{"compound": "β-Si₃N₄", "system": "rhenium dopant on a silicon site (ReSi), in its lowest form at each charge", "method": "HSE06", "remark": "the supercell may bias an open shell's anisotropy; not checked against measurements", "change in formation energy at a hydrostatic volume change of -1.5% (charge 0) [meV]": 185, "change in formation energy at a hydrostatic volume change of +1.5% (charge 0) [meV]": -184, "change in formation energy at -2% biaxial strain in the (001) plane (charge 0) [meV]": 227, "change in formation energy at +2% biaxial strain in the (001) plane (charge 0) [meV]": -265, "change in formation energy at -1% strain under uniaxial stress along [100] in the most favourable orientation (charge 0) [meV]": -29, "change in formation energy at +1% strain under uniaxial stress along [100] in the most favourable orientation (charge 0) [meV]": -101}
{"compound": "Al", "space_group": "Fm-3m, no. 225", "system": "exchange of a solute Pt atom with a neighboring Al vacancy, 2.83 Å jump with fractional vector 0, 0.5, 0.5", "method": "RPBE + a wind-force scattering model", "remark": "the same calculation in r2SCAN missed its lab check", "electron-wind coefficient K, the wind's effective charge times the resistivity (negative if pushed along the electron flow) (current along the jump) [μΩ cm]": -379}
{"compound": "reaction CH₂CCH₂* + O* → CH₂CCH* + OH* on the Mo(111) surface", "method": "harmonic transition-state theory on r²SCAN+rVV10//rev-vdW-DF2", "remark": "the same calculation in rev-vdW-DF2 missed its lab check on barriers", "log10 of the forward rate constant in s⁻¹ (200 °C, per site at unit coverages)": 2.6, "log10 of the forward rate constant in s⁻¹ (300 °C, per site at unit coverages)": 4.4, "log10 of the forward rate constant in s⁻¹ (400 °C, per site at unit coverages)": 5.7, "log10 of the backward rate constant in s⁻¹ (300 °C, per site at unit coverages)": 1.8}
{"compound": "indium gallium oxide (amorphous, 1 In per 5 Ga)", "system": "O atom (bonded to 3 Ga; 3.17 Å from the defect) at an O vacancy holding one H (charge -1; as H on metal; the missing O was bonded to 3 Ga; nearest metals Ga at 1.6 Å, In at 1.8 Å, Ga at 2.1 Å, Ga at 3.1 Å and Ga at 3.4 Å)", "method": "LAK on r²SCAN geometries", "remark": "such values missed their lab check; a learned potential made the glass; metals trap two of the electrons, and in HSE06 such forms are almost never as stable as charge +1", "quadrupole coupling C_Q of ¹⁷O [MHz]": 5.79}
{"compound": "O-deficient, In-doped monoclinic HfO₂ (P21/c), 6.25% of cation sites holding In and 1.56% of O sites empty for charge neutrality", "system": "clamped to the polar phase's (111) plane at -2% biaxial strain, in its own lowest orientation, one quasi-random Hf30In2O63 cell", "method": "r²SCAN+rVV10", "remark": "the monoclinic phase is strongly distorted", "mean Bader charge of In [e]": 2.00, "mean Bader charge of Hf [e]": 2.72, "mean Bader charge of O [e]": -1.36}
{"compound": "amorphous InGaZnO₄ with a low mass density of 5.53 g cm⁻³", "system": "O atom (bonded to 2 In and 2 Zn; 3.55 Å from the defect) at interstitial H (charge +1; as a hydroxyl; nearest metals Zn at 2.5 Å, Ga at 2.7 Å, In at 2.8 Å, Zn at 2.9 Å and Zn at 3.0 Å)", "method": "r2SCAN", "remark": "not checked against measurements; a learned potential made the glass; without the cell's charged background, about 0.2 eV higher per unit of positive charge; with the core hole its sign may differ", "initial-state O 1s binding-energy shift (relative to its element's mean in the defect-free film) [eV]": 0.33, "initial-state O 1s binding-energy shift (relative to the same atom without the defect) [eV]": 0.11}
{"compound": "bare Ru(0001) surface", "system": "full inhibitor layer of (dimethylamino)dimethyl(3,3,3-trifluoropropyl)silane (bound by SiMe2(C2H4CF3)(NMe2) → SiC7H15NF3* + ½ H2), 1.57 nm² cell, 1.9 molecules per nm²", "method": "rev-vdW-DF2//r²SCAN+rVV10", "remark": "r2SCAN+rVV10 missed its lab check on layers' densities and losses", "mean reaction energy per molecule [eV]": -1.11, "reaction energy of putting back the most weakly held molecule [eV]": -0.88}
{"compound": "LaRh₂Si₂", "space_group": "I4/mmm, no. 139", "system": "r2SCAN structure", "method": "PBEsol + Boltzmann transport with a constant mean free path", "remark": "the same calculation in r2SCAN missed its lab check; a component's sign depends on the scattering that is assumed", "ordinary weak-field Hall coefficient at 295 K (negative if electron-like) (field along a) [×10⁻¹⁰ m³/C]": 2.51, "ordinary weak-field Hall coefficient at 295 K (negative if electron-like) (field along c) [×10⁻¹⁰ m³/C]": -4.69, "ordinary weak-field Hall coefficient at 295 K (negative if electron-like) (averaged over directions) [×10⁻¹⁰ m³/C]": 0.111}
{"compound": "amorphous indium gallium zinc oxide with an atomic ratio of In:Ga:Zn = 10:1:1", "system": "In atom (bonded to 5 O at 2.00 to 2.27 Å), defect-free, quenched sample 2", "method": "HSE06 on r²SCAN geometries", "remark": "such values missed their lab check, which had only other elements; a learned potential made the glass; the sign means little, as η is near 1", "quadrupole coupling C_Q of ¹¹⁵In [MHz]": -171}
{"compound": "reaction SiI* + H* → HI* + Si* on Ni/Si-terminated NiSi(010) (axes b < a < c)", "method": "r²SCAN+rVV10//rev-vdW-DF2", "remark": "not checked against measurements", "reaction energy (each species adsorbed separately) [eV]": 1.61}
{"compound": "amorphous indium gallium zinc oxide with an atomic ratio of In:Ga:Zn = 1:3:6", "system": "Ga atom (neighbours O at 1.79, 1.82, 1.86 and 1.89 Å; nearest metal Zn at 2.78 Å; 2.76 Å from the defect) at interstitial H (charge 0; as H on metal; nearest metals Zn at 1.8 Å, Ga at 2.8 Å, Zn at 2.9 Å, Zn at 3.0 Å and Zn at 3.2 Å)", "method": "HSE06 on r²SCAN geometries", "remark": "a learned potential made the glass; the structure isn't a minimum in HSE06; this method's Ga and In couplings were 30 to 70% too small in two measured radicals; the isotropic part lacks core polarization; this form is never the stable one in HSE06", "isotropic ⁶⁹Ga hyperfine coupling [MHz]": -20.8, "principal ⁶⁹Ga hyperfine value (smallest in size) [MHz]": -20.4, "principal ⁶⁹Ga hyperfine value (middle in size) [MHz]": -20.8, "principal ⁶⁹Ga hyperfine value (largest in size) [MHz]": -21.2}
{"compound": "gaseous (SiMe2O)3", "system": "name: hexamethylcyclotrisiloxane", "method": "binary-encounter-Bethe (BEB) theory on Hartree-Fock orbitals with an ωB97M-V threshold", "peak total electron-impact ionization cross section [Å²]": 28.4}
{"compound": "Hf_Ru in RuAl(100) (Al-terminated, site depth 1.3 Å)", "method": "BEEF-vdW on rescaled rev-vdW-DF2 geometries", "remark": "the same calculation in rev-vdW-DF2 missed its lab check on pure metals", "substitution energy (Hf taken from solid Hf, Ru returned to solid Ru) [eV]": 1.24, "segregation energy (from the like site 4.3 Å deep, negative if this site is favored) [eV]": 1.06}
{"compound": "CH₃I/TiSi(210) (Si termination, lattice parameters b < c < a)", "method": "r²SCAN+rVV10//rev-vdW-DF2", "remark": "the same calculation in rev-vdW-DF2 missed its lab check on binding energies", "harmonic free energy of adsorption at 10 Pa (200 °C) [eV]": 0.17, "harmonic free energy of adsorption at 10 Pa (300 °C) [eV]": 0.39, "harmonic free energy of adsorption at 10 Pa (400 °C) [eV]": 0.61}
{"compound": "antipolar orthorhombic Pbca ZrO₂ with a strontium cation fraction of 3.12% and a compensating oxygen-vacancy concentration of 1.56% of O sites", "system": "clamped to the polar phase's (111) plane at +2% biaxial strain, in its own lowest orientation, one quasi-random Zr31SrO63 cell", "method": "r²SCAN+rVV10", "mean Bader charge of Sr [e]": 1.61, "mean Bader charge of Zr [e]": 2.69, "mean Bader charge of O [e]": -1.35}
{"compound": "ferroelectric LiNbO₃", "system": "silicon dopant on a lithium site (SiLi), in the growth that favours it most, with chemical potentials relative to the elements of -1.95 eV for Si and -2.02 eV for Li", "method": "r²SCAN with HSE06 band edges + a polaron self-interaction correction", "remark": "not checked against measurements", "formation energy with Fermi level at valence band top (charge +2) [eV]": -6.12}
{"compound": "wurtzite ZnO with 8.33% Mg on the cation sublattice", "system": "stress-free, one quasi-random Zn44Mg4O48 cell, single domain", "method": "HSE06", "remark": "not checked against measurements", "elastic constant C11 [GPa]": 212, "elastic constant C12 [GPa]": 119, "elastic constant C13 [GPa]": 104, "elastic constant C33 [GPa]": 214, "elastic constant C44 [GPa]": 44}
{"compound": "wurtzite GaN", "space_group": "P6₃mc, no. 186", "system": "gallium-on-nitrogen antisite defect (GaN), charge +1, spin 3/2, about C3v symmetry, nucleus: N with 4 Ga at 1.92 to 1.96 Å, 3.26 Å from the atom with the most spin, mean of 9 alike", "method": "r²SCAN on HSE06 geometries", "quadrupole coupling eQVzz/h of ¹⁴N [MHz]": 0.45, "net spin on the atom (in its Voronoi cell) [electrons]": 0.077}
{"compound": "heavily gallium-doped 3C-SiC (F-43m) with 0.926% carbon-site substitution (4.5×10²⁰ cm⁻³)", "system": "periodic array of neutral dopants, at the undoped r2SCAN lattice, no spin-orbit coupling", "method": "LAK on r²SCAN geometries", "remark": "not checked against measurements", "calculated change in the band gap on doping (between the host-like band edges) [eV]": 0.074}
{"compound": "reaction GeHF₃(g) → GeF₃(g) + H(g)", "method": "r²SCAN-D4//ωB97X-D3(BJ)", "remark": "not checked against measurements", "bond dissociation energy at 0 K [eV]": 3.46}
{"compound": "gas-phase reaction AsH2(OMe) → AsH + MeOH", "method": "ωB97M(2)//PBE0-D3(BJ)", "remark": "not checked against measurements", "reaction enthalpy at 298 K [kJ/mol]": 141.0}
{"compound": "initially bare Ge(100), with buckled dimers (p(2×2)), after adsorbing 3.1 Cl per nm²", "system": "reaction Cl(g) → Cl(surface), 1.28 nm² cell", "method": "HSE06//r²SCAN+rVV10", "remark": "r2SCAN+rVV10 missed its lab check on metals", "mean reaction energy (from zero up to this coverage) [eV]": -3.39}
{"compound": "α-AlF₃(01-12) at the pentacoordinated surface site", "system": "reaction Al* + 3 F* + 2 CH3SH(g) → Al vacancy + AlF(SCH3)2(g) + 2 HF(g) at a top Al atom (originally bonded to 5 F), 1.92 nm² cell", "method": "ωB97M-V//r²SCAN+rVV10", "remark": "r2SCAN+rVV10 missed its lab check on which materials etch", "overall reaction energy per atom removed [eV]": 6.98}
{"compound": "NbSi₂", "space_group": "P6₂22, no. 180", "system": "silicon-on-niobium antisite defect (SiNb)", "method": "RPBE + dilute-defect thermodynamics with r²SCAN vibrations", "remark": "not checked against measurements", "log10 of the equilibrium concentration per lattice site at 400 °C (stoichiometric crystal)": -21.4, "log10 of the equilibrium concentration per lattice site at 400 °C (0.2 at.% excess Nb)": -41.2, "log10 of the equilibrium concentration per lattice site at 400 °C (0.2 at.% excess Si)": -2.7}